DFT (PBEsol) predicts that Zn4SeS3 (space group Cm) has a volume per atom of 20 A^3/atom.